ThPt15In2Sn2 in No. 10 by DFT-r2SCAN → total magnetic moment per atom 0.00 μB/atom
La4Si3 in No. 220 by DFT-HSE06 → theoretical density 5.23 g/cm³, energy relative to the most stable decomposition products -5 meV/atom